Simulation summary

Task: estimate the PET-MAD, on structures that it relaxed and DFT didn't result for the (001) facet of GaNi₇As₂ [I4/mmm] (remark: on the Ni side of (001)).
Answer: dissociative adsorption barrier of gas-phase H₂ (MLIP, on MLIP-relaxed structures) 0.00 eV